Calculated properties

Formula  System  Theory  Remark  Result
Σ25 (430)[001] symmetric tilt grain boundary in fcc Ir  -  PBEsol + SOC + Landauer transport  the same calculation in r2SCAN missed its lab check  resistance–area product (RA) 0.433 fΩ m²; average reflection probability R 45.6 %; Landauer G/A 1.054 ×10¹⁵ S/m²
asymmetric Σ3 (55-1)/(117) grain boundary with a [1-10] tilt axis in bcc Mo  -  PBEsol + Landauer transport  the same calculation in r2SCAN missed its lab check  resistance–area product (RA) 0.884 fΩ m²; electron reflection coefficient R (mean), (55-1) side incidence 51.1 %; electron reflection coefficient R (mean), (117) side incidence 53.5 %; Landauer G/A 0.5918 ×10¹⁵ S/m²
fcc rhodium (001) junction containing 6.9 chlorine atoms per square nanometre at the interface  listed from the bottom up, close-packed rows parallel  PBEsol + Landauer transport  the same calculation in r2SCAN missed its lab check on sharp joins of pure metals; an idealized interface  resistance–area product (RA) 0.522 fΩ m²; average reflection probability R 55.2 %; Landauer G/A 1.056 ×10¹⁵ S/m²
the Σ19 (331)[1-10] symmetric tilt grain boundary in fcc Cu  -  PBEsol + Landauer transport  the same calculation in r2SCAN missed its lab check  resistance–area product (RA) 0.253 fΩ m²; average reflection probability R 22.7 %; Landauer G/A 0.8948 ×10¹⁵ S/m²
asymmetric 44.4° grain boundary (1 -11 5)/(-1 -1 1) (Σ21) in CsCl-type RuAl  -  PBEsol + Landauer transport  the same calculation in r2SCAN missed its lab check on pure metals' clean boundaries; a form of nearly equal energy has another resistance; may not be converged  resistance–area product (RA) 1.37 fΩ m²; electron reflection coefficient R (mean), (1 -11 5) side incidence 64.6 %; electron reflection coefficient R (mean), (-1 -1 1) side incidence 65.8 %; Landauer G/A 0.4743 ×10¹⁵ S/m²
the asymmetric 48.2° grain boundary (5 -7 1)/(-1 -1 1) (Σ15) in bcc W  -  PBEsol + SOC + Landauer transport  the same calculation in r2SCAN missed its lab check  resistance–area product (RA) 1.66 fΩ m²; electron reflection coefficient R (mean), (5 -7 1) side incidence 55.7 %; electron reflection coefficient R (mean), (-1 -1 1) side incidence 56.9 %; Landauer G/A 0.3395 ×10¹⁵ S/m²